Calculated properties

Crystal	Symmetry	Case	Method	Remark	Surface formation energy [J m⁻²]
Hf5SnSb2(101) surface	I4/mcm	film thickness 5.0 Å	vdW-DF-C09	doubtful: it includes the strain energy of another functional's geometry	1.51
CaNi3Sb2(100) surface	C2/m	film thickness 7.1 Å	r²SCAN	-	1.11
LaNiCuGa(11-20) surface	R3m	film thickness 4.2 Å	r²SCAN	-	1.30
Ba3LaAg4(110) surface	P4/mmm	film thickness 13.9 Å	HSE	doubtful: it includes the strain energy of another functional's geometry	0.46
Ba4Sr4Ca5(100) surface	I4/m	film thickness 14.8 Å	GGA-PBEsol	-	0.41
RhIn2(101) surface	I4/mcm	film thickness 8.6 Å	MACE-MPA-0 (machine-learned potential)	doubtful: the cells may differ in a second way, such as a distortion that only some of them made, so their differences needn't come from the stated change	0.78
Mg6RhBi2(10-10) surface	P-62m	film thickness 21.1 Å	DFT-LDA	doubtful: it includes the strain energy of another functional's geometry	0.54
Ca2IrZn6	P-3m1	(0001) surface, 6.0 Å film	MACE-MPA-0 (machine-learned potential)	-	0.81